[PBEsol at r2SCAN's lattice] C-type O₃Y₂, (Ge_Y + N_O) complex, q = +3, point group C1: bond length N-O (at the defect) = 1.356 Å
[RPBE at r2SCAN's lattice] beta-Ga₂O₃ (#12), (N_O + Zn_Ga) complex, charge state +2, 4-fold coordinated Ga site and 3-fold coordinated O site, C1 symmetry: bond length N-O (at the defect) = 1.280 Å
[r2SCAN+rVV10] uncovered (110) face of molybdenum, N atom (bonded to O and Co, and to 3 Mo of the surface) of intact adsorbed Co(CO)3(NO), adsorbate coverage of 0.89 per nm²: bond length N-O = 1.36 Å, bond length N-Co = 1.88 Å, shortest bond length N-Mo (to the surface) = 2.10 Å, longest bond length N-Mo (to the surface) = 2.18 Å, height above the adsorbate-free surface's top heavy atom = 1.5 Å